First-principles data

Formula; Case; Method; Remark; Result
amorphous oxide with a metal composition of In:Ga:Zn = 4:2:3; "O atom (neighbours Zn at 2.16 Å (which has 5 O), In at 2.18 Å (5 O), In at 2.20 Å (5 O), In at 2.26 Å (5 O); 2.82 Å from the defect) at an O vacancy (charge +1; the missing O was bonded to 4 In; nearest metals In at 2.2 Å, In at 2.3 Å, In at 2.4 Å, In at 2.5 Å and In at 3.2 Å)"; r2SCAN meta-GGA; "not checked against measurements; a learned potential made the glass; it may ionize in a larger cell; this form is never the stable one in HSE06"; "¹⁷O a_iso -77.0 MHz; ¹⁷O hyperfine principal value (smallest in magnitude) -71.0 MHz; intermediate-magnitude principal value of the ¹⁷O hyperfine tensor -71.0 MHz; ¹⁷O hyperfine principal value (largest in magnitude) -90.0 MHz"
α-Al2O3; N incorporated on the O sublattice complexed with an Al monovacancy, charge state -1, total spin 1/2, approximate point group C1; PBEsol on HSE06 geometries; -; "combined contribution of all aluminum atoms to the net spin magnetisation 0.02 electrons; combined contribution of all nitrogen atoms to the net spin magnetisation 0.77 electrons; combined contribution of all oxygen atoms to the net spin magnetisation 0.21 electrons"
α-AlF3(11-20); top Al atom (originally bonded to 5 F) carrying 1 CH3 (the surface has 1 F fewer), 1.39 nm² cell; r2SCAN+rVV10; -; "q_Bader(Al) 2.56 e; combined Bader charge of the ligands -0.72 e; Al atom outward displacement 0.09 angstrom; minimum bond length of the Al atom to the surface 1.79 angstrom; number of bonds still linking the Al atom to the surface 4"
O vacancy near the interfaces of Hf0.5Zr0.5O2 over SiO2 on Si(001); 2.6 Å into the amorphous SiO2 from interface 3, the second interface of SiO2 with Hf0.5Zr0.5O2, at a site bonded to 1 Hf + 1 Si; HSE06 hybrid DFT; "one site in one model; shallow levels aren't counted"; "stable charge state at the Si VBM 2 e; equilibrium defect charge for the Fermi level at E_C of Si 0.00 e"